Computed values

Q: What does PBEsol+DMFT give for the Na$_\text{Ca}$ defect in CaRuO$_4$ (I4$_1$/amd) (1 in 6)?
A: The largest long-lived d-shell local moment in the paramagnetic state is 1.177 μB and the largest instantaneous d-shell magnetic moment is 1.914 μB.

Q: What does PBEsol+DMFT give for Hf substituting for Mn in Heusler Co2MnGa (Fm-3m) (25% Hf)?
A: The largest long-lived d-shell local moment in the paramagnetic state is 3.363 μB and the largest instantaneous d-shell magnetic moment is 3.561 μB.

Task: estimate the PBEsol+DMFT result for Ca2CoPtN (P4/mmm).
Answer: largest long-lived d-shell local moment in the paramagnetic state 1.496 μB and largest instantaneous d-shell magnetic moment 1.889 μB

Q: What does PBEsol+DMFT give for a sheet of rhombohedral CrCl3 (R-3) (2 layers)?
A: The largest long-lived d-shell local moment in the paramagnetic state is 3.046 μB and the largest instantaneous d-shell magnetic moment is 3.211 μB.

Task: estimate the PBEsol+DMFT result for the V$_\text{Ti}$[0] defect (next to 8 Rh and 6 Ti) in Ti$_3$MnRh$_4$ (P4/mmm) (32-atom cell) (remark: not the ground state).
Answer: largest long-lived d-shell local moment in the paramagnetic state 3.840 μB and largest instantaneous d-shell magnetic moment 3.955 μB

Task: estimate the PBEsol+DMFT result for CoCrFeO$_4$ (Imma) (remark: not the ground state).
Answer: largest long-lived d-shell local moment in the paramagnetic state 4.749 μB and largest instantaneous d-shell magnetic moment 4.773 μB

Task: estimate the PBEsol+DMFT result for Ag$_2$Cr$_2$O$_7$ (C2/m).
Answer: largest long-lived d-shell local moment in the paramagnetic state 0.000 μB and largest instantaneous d-shell magnetic moment 1.703 μB

Q: What does PBEsol+DMFT give for the CaMnFeGe$_2$ (100) surface (I$\bar{4}$m2) (5.8 Å film)?
A: The largest long-lived d-shell local moment in the paramagnetic state is 3.171 μB and the largest instantaneous d-shell magnetic moment is 3.380 μB.